Calculated properties

mBEEF predicts that CaCo3GeSn (space group P-6m2) (on the lattice of CaRh3SnGe) (remark: doubtful) has a magnetization M of 0.76 μ_B/atom. HSEsol predicts that AuBi2O6Ru (space group R3) has a magnetization M of 0.30 μ_B/atom. HSE12s gives CoCrNi3 (space group Cm) a magnetization M of 1.88 μ_B/atom. r2SCAN+rVV10 gives F6MoNaTl2 (space group Fm-3m) (+2% biaxial strain in the (111) plane, other dimensions held) a magnetization M of 0.30 μ_B/atom. optB86b-vdW predicts that CuMn3 (space group Pm-3m) (on the lattice of Mn3Pt) has a magnetization M of 0.00 μ_B/atom. r²SCAN gives Cl5FTiZr (space group I4mm) (remark: not the ground state) a magnetization M of 0.25 μ_B/atom. GGA-PBEsol predicts that AlO3Ti (space group R-3) (on the lattice of TiRuO3) has a magnetization M of 0.20 μ_B/atom. optPBE-vdW gives Al2FeRh3 (space group P4/mmm) (-1.5% uniaxial strain along [100]) a magnetization M of 0.67 μ_B/atom. r²SCAN predicts that Al2CuMn (space group P4/mmm) has a magnetization M of 0.70 μ_B/atom. r²SCAN gives AlFeNiTi (space group F-43m) (+1.5% biaxial strain in the (001) plane) a magnetization M of 0.25 μ_B/atom. GGA-PBEsol predicts that Er2SbSe (space group R-3m) has a magnetization M of 1.25 μ_B/atom. r²SCAN gives Sb2CrO2Te3 (space group I4/mmm) a magnetization M of 0.37 μ_B/atom. r2SCAN+D3(BJ) predicts that PtSTe3Ti (space group P3m1) (on the lattice of PtPdTe3S) has a magnetization M of 0.06 μ_B/atom. r²SCAN gives MnNbTa (space group Imma) a magnetization M of 0.47 μ_B/atom. r2SCAN+rVV10 predicts that Cu3Au-type NiPt3 (+6.75% shear strain between [110] and [001]) has a magnetization M of 0.40 μ_B/atom. r2SCAN+rVV10 gives Fe3Se (space group Cmcm) a magnetization M of 2.16 μ_B/atom.